formula; symmetry; case; theory; DOS within ~0.4 eV of E_F [states/eV per atom]
Sc2HfN3; P-3m1; neutral C interstitial (C(i)), 24-atom cell; MN15-L; 0.168
Ag4CuAl3; P2/m; -; r²SCAN+D3(BJ)+SOC; 0.245